{"formula": "Cd5ZnSeTe5", "sg": "P3m1", "case": "As substituting for Te (site 4 of 5), 1 in 15", "xc": "r2SCAN", "a [Å]": 4.490, "c lattice constant [Å]": 22.37, "mean distance between the dopant and its 4 nearest neighbours [Å]": 2.588, "atomic volume change ΔΩ/Ω0 [%]": -1.538}
{"formula": "AuBe", "sg": "P213", "case": "In substituting for Au, 1 in 16", "xc": "r2SCAN", "remark": "doubtful", "substitution energy E_sub [eV]": 0.5}
{"formula": "2H-MoS2", "sg": "P63/mmc, hexagonal", "case": "I-for-S substitution (I(S)), under +1% of biaxial strain in the (0001) plane, 1 in 16", "xc": "PET-OMat-S+D3(BJ) (machine-learned potential)", "substitution energy E_sub [eV]": 1.3}
{"formula": "Ga2Al3As5", "sg": "Cm, monoclinic", "xc": "LDA", "calculated VBM–CBM gap [eV]": 1.0}
{"formula": "Bi3Te2Se", "sg": "P3m1, trigonal", "case": "neutral Bi vacancy (V(Bi)) (site 3 of 6), 36-atom cell", "xc": "PBEsol+D3", "remark": "doubtful", "total magnetization of the cell [μB]": 0.484, "maximum spin magnetic moment on a single atom [μB]": 0.077}
{"formula": "IrCo2Ag", "sg": "Pmmm, orthorhombic", "case": "(110) facet, 8.5 Å film", "xc": "PBEsol", "surface energy σ [J m⁻²]": 1.9}
{"formula": "CoFe", "sg": "Cmme", "case": "(110) surface, 9.1 Å film", "xc": "PW91", "net magnetic moment μ [μB per atom]": 2.1}
{"formula": "MnCo3", "sg": "Pmmm", "case": "(110) surface, 4.0 Å film", "xc": "PBE", "remark": "doubtful: the cells may differ in a second way, such as a distortion that only some of them made, so their differences needn't come from the stated change", "average DOS within approximately ±0.2 eV of the Fermi level [states/eV per atom]": 1.054, "spin polarisation in the vicinity of the Fermi level [%]": -67.80, "maximum spin magnetic moment on a single atom [μB]": 3.694}